r2SCAN predicts that AuPbTeF (space group P4/nmm, no. 129) (at 6 GPa) has a wavenumber of the lowest-lying optical phonon at the Brillouin zone centre (negative if imaginary) of -26.70 cm⁻¹.
HSE06 gives ScRhCuZn (space group F-43m, no. 216) a bulk modulus B of 126 GPa.